Computed values

According to r2SCAN meta-GGA, the (Li_Ga–F_O) defect complex in monoclinic gallium(III) oxide (in its lowest form at each charge) (remark: the supercell may bias an open shell's anisotropy; not checked against measurements) has a lowest principal value of the defect elastic dipole, q = +1, Fermi energy at the valence-band maximum (expansion positive) of -2.8 eV, an elastic dipole tensor, middle principal component, q = +1, E_F at VBM, positive if the defect expands the lattice of 2.9 eV and a maximum principal elastic dipole, charge +1, E_F − E_VBM = 0 (positive for expansion) of 6.0 eV.

At the DFT (PBEsol) level, the Σ31 (651)[-111] symmetric tilt grain boundary in bcc W (remark: the same calculation in r2SCAN missed its lab check) shows a grain boundary formation energy of 2.272 J m⁻².

According to r2SCAN meta-GGA, an O atom (bonded to 2 In and 1 Ga; 3.06 Å from the defect) at an O vacancy holding one H (charge -1; as H on metal; the missing O was bonded to 2 In and 1 Ga; nearest metals In at 1.8 Å, In at 2.2 Å, Ga at 2.9 Å, Ga at 3.2 Å and Ga at 3.2 Å) in indium gallium oxide (amorphous, 2 In per 1 Ga) (remark: not checked against measurements; a learned potential made the glass; it may ionize in a larger cell; metals trap two of the electrons, and in HSE06 such forms are almost never as stable as charge +1; without the cell's charged background, about 0.2 eV higher per unit of positive charge; with the core hole its sign may differ) has an O 1s binding energy shift in the initial-state approximation, relative to the O mean in the pristine film of -0.33 eV and an O 1s binding energy shift in the initial-state approximation, relative to the same atom without the defect of 0.02 eV.

At the r2SCAN meta-GGA level, the point defect Cu_Hf in baddeleyite-type hafnia (net spin 1 μB at charge -2 and 0 μB at charge -3) (remark: the host also self-traps holes; such barriers missed their lab check, and real ones can be far lower) shows a Marcus-theory energy barrier to hole capture, initial charge -3 of 1.58 eV.

At the r²SCAN-D4//ωB97X-D3(BJ) level, the gas-phase dissociative electron attachment e⁻ + BMe2(NMe2) → BMe(NMe2)⁻ + CH3 (remark: not checked against measurements) shows a thermochemical threshold at 0 K of 4.25 eV.

According to r²SCAN+rVV10, 3-atom Ir nanocluster on adsorbate-free beta-Mo2N(001) (unreacted with the surface) (remark: this method missed its lab check; rests on an intact structure that is metastable against reacting with the surface; the slab's magnetism may be an artefact) has an energy of the heaped or upright form less the flat-lying form of 0.16 eV.

At the HSE06 + transition-state theory with r²SCAN prefactors level, amorphous indium gallium zinc oxide (In:Ga:Zn = 5:1:6 in atomic ratio) with interstitial hydrogen (162-atom sample no. 2) (remark: a learned potential made the glass; the activation energy is too high, to judge by measurements) shows an E_a of defect diffusion in charge state +1, 100–400 °C of 0.87 eV and an Arrhenius pre-exponential of the diffusivity as log10(D_0 in cm²/s), q = +1, T = 100–400 °C of -2.5.

At the ωB97X-D3(BJ) level, the transition state for the protolysis reaction MoCl5 + (CH3)2NNH2 → Mo(CH3N(CH3)NH)Cl4 + HCl in the gas phase (doublet path) shows an imag. freq. (abs. value) of 1042 cm^-1, a Hirshfeld partial charge summed over the first reactant's atoms of -0.36 e and a net spin population (α − β) on the first reactant moiety of 1.01.

According to HSE06 hybrid DFT, the point defect Y_Zr in HfZrO4 (HZO) (P-1) (an ordered alloy) has a d_NN(Y–O) at q = +1 of 2.17 Å, an yttrium displacement from the lattice site in the +1 charge state of 0.19 Å, a d_NN(Y–O) at q = -1 of 2.17 Å and an yttrium displacement from the lattice site in the -1 charge state of 0.04 Å.

According to rev-vdW-DF2//r²SCAN+rVV10, the etch step (*Si)3SiH + HBr(g) → (*Si)2SiHBr + *SiH (HBr breaking the Si-Si back bond) on Si(111) with one H on each top Si atom (1.15 nm² cell) (remark: r2SCAN+rVV10 missed its lab check on barriers) has an activation energy from the adsorbed state of 1.47 eV, an E_TS − E_separated reactants of 1.32 eV, a reverse activation barrier, E_a,rev of 1.33 eV and an effective activation energy E_a,eff (largest uphill climb from any state to a later one) of 1.47 eV.

According to RPBE//r²SCAN+rVV10, the removal of one surface atom as H2O(g) on clean (110) surface of rutile-phase SnO2 following HCl adsorption to a coverage of 2.3 molecules/nm² (1.29 nm² cell) (remark: not checked against measurements; an upper bound; sensitive to the slab's thickness) has an energy of removal at the most favourable site found, using surface ligands where any are needed of 2.71 eV.

At the transition-state theory with Eckart tunneling on ωB97M-V//ωB97X-D3(BJ) level, the gas-phase ligand exchange TaF5 + SiH2Cl2 → TaClF4 + SiH2ClF (remark: not checked against measurements) shows a log₁₀ of the rate coefficient in cm³ molecule⁻¹ s⁻¹ at 100 °C in the high-pressure limit of -19.1, a log₁₀ of the rate coefficient in cm³ molecule⁻¹ s⁻¹ at 200 °C in the high-pressure limit of -18.2, a log₁₀ of the rate coefficient in cm³ molecule⁻¹ s⁻¹ at 300 °C in the high-pressure limit of -17.5 and a log₁₀ of the rate coefficient in cm³ molecule⁻¹ s⁻¹ at 400 °C in the high-pressure limit of -17.0.

At the optB88-vdW//rev-vdW-DF2 level, an adlayer of CN on Si-terminated IrSi(011) (axes b < a < c) (1.57 nm² cell) (remark: not checked against measurements; the surface itself rearranges) shows an E_f/adsorbate (mean) at 7.6 per nm², gas references CH4, NH3 and H2 of 2.37 eV, an E_f/adsorbate (mean) at 8.3 per nm², gas references CH4, NH3 and H2 of 2.45 eV and an E_f/adsorbate (mean) at 11.4 per nm², gas references CH4, NH3 and H2 of 2.85 eV.

According to r²SCAN+rVV10, NH2 adsorbed on bare hexagonal La2O3(0001) (coverage 0.83 per nm², intact) has a shortest bond from adsorbate N to surface La of 2.62 Å and a largest Δd(N-H) on adsorption of -0.005 Å.

According to rev-vdW-DF2, SiFN(CH3)2(ads) on NbSi2(10-12) with Si termination has a shortest N–Si bond length between adsorbate and surface of 1.95 Å, a shortest bond from adsorbate Si to surface Si of 2.50 Å, a shortest Si–Nb bond length between adsorbate and surface of 2.61 Å, a longest C-N bond length in the adsorbate of 1.49 Å, a N–Si bond distance in the adsorbate of 1.92 Å and a Si–F bond distance in the adsorbate of 1.64 Å.

According to HSE06 on r²SCAN+rVV10 geometries, a free-standing (111) slab of polar orthorhombic (Pca21) ZrO2 with 3 cation layers (polar axis c, with 4 × (O replaced by 2 F) on each face per 46 Å² cell) (remark: this method missed its lab check; it may have no barrier to the lower form; only metastable; the k-mesh can miss a band edge) has an ionisation potential from the bulk valence band maximum at the positively polarised face of 10.14 eV and an ionization energy from the bulk VBM at the negative polar surface of 10.72 eV.